DFT results

PBEsol predicts that MgCl2 (I-42d) has a mean distance to the nearest neighbour of 2.347 Å and a mean distance from Mg to its 4 nearest neighbours of 2.347 Å.
PBEsol predicts that TiAg2 intermetallic (Cmcm) (on the lattice of TiCu2) has a mean distance to the nearest neighbour of 2.583 Å and a mean distance from the Ag site to its 12 nearest neighbours of 2.629 Å.
r2SCAN gives the sodium silver gold selenide Na2AgAuSe2 (P-6m2) (on the lattice of Na2AgAuTe2) a mean distance to the nearest neighbour of 2.950 Å and a mean distance from the Se site to its 3 nearest neighbours of 2.715 Å.
r2SCAN gives Pd7Al intermetallic (Fm-3m) (on the lattice of Ag7Al) a mean distance to the nearest neighbour of 2.886 Å and a mean distance from the Pd site to its 12 nearest neighbours of 2.886 Å.
r2SCAN gives gallium antimonide (GaSb) (+1.2% shear strain between [001] and [110]) a mean distance to the nearest neighbour of 2.648 Å, a shortest distance from Sb to its first shell of neighbours of 2.648 Å and a longest distance from Sb to its first shell of neighbours of 2.662 Å.
HSE06 predicts that M'-yttrium tantalate (+3% shear strain between [010] and [100]) has a mean distance to the nearest neighbour of 1.970 Å, a shortest distance from Ta to its first shell of neighbours of 1.863 Å and a longest distance from Ta to its first shell of neighbours of 2.222 Å.
r2SCAN+D3(BJ) predicts that orthorhombic silicon disulfide (+5.4% shear strain between [100] and [010]) has a mean distance to the nearest neighbour of 2.128 Å, a shortest distance from Si to its first shell of neighbours of 2.128 Å and a longest distance from Si to its first shell of neighbours of 2.129 Å.
r2SCAN predicts that YOF (F-43m) (on the lattice of LaOF) has a mean distance to the nearest neighbour of 2.484 Å and a mean distance from the Y site to its 8 nearest neighbours of 2.484 Å.
HSE06 gives the lead zinc sulfide Pb5ZnS6 (P-3m1) (on the lattice of Pb5CdS6) a mean distance to the nearest neighbour of 2.920 Å and a mean distance from the Zn site to its 6 nearest neighbours of 2.726 Å.
r2SCAN predicts that the scandium titanium nitride Sc2TiN3 (P-3m1) (on the lattice of Sc2HfN3) has a mean distance to the nearest neighbour of 2.235 Å and a mean distance from the Ti site to its 6 nearest neighbours of 2.202 Å.
r2SCAN gives Nb5Hf intermetallic (C2/m) (-1.5% uniaxial strain along [100], other dimensions held) a mean distance to the nearest neighbour of 2.799 Å, a shortest distance from Hf to its first shell of neighbours of 2.932 Å and a longest distance from Hf to its first shell of neighbours of 3.354 Å.
r2SCAN gives SrAuSn intermetallic (P4/nmm) (on the lattice of SrRhSn) a mean distance to the nearest neighbour of 2.967 Å and a mean distance from the Au site to its 4 nearest neighbours of 2.804 Å.
r2SCAN gives the titanium tantalum nitride TiTa2N (P4/nmm) (on the lattice of TiV2N) a mean distance to the nearest neighbour of 2.078 Å and a mean distance from the Ta site to its first shell of neighbours of 2.712 Å.
HSE06 gives ZnSe (R3m) (+2% biaxial strain in the (0001) plane, other dimensions held) a mean distance to the nearest neighbour of 2.491 Å, a shortest distance from Se to its first shell of neighbours of 2.489 Å and a longest distance from Se to its first shell of neighbours of 2.507 Å.
r2SCAN gives Mo2IrZn intermetallic (P4/mmm) (on the lattice of Fe2IrZn) a mean distance to the nearest neighbour of 2.591 Å and a mean distance from the Mo site to its 12 nearest neighbours of 2.640 Å.
r2SCAN predicts that cubic cadmium selenide (F-43m) (+2% biaxial strain in the (110) plane, other dimensions held) has a mean distance to the nearest neighbour of 2.690 Å, a shortest distance from Se to its first shell of neighbours of 2.690 Å and a longest distance from Se to its first shell of neighbours of 2.698 Å.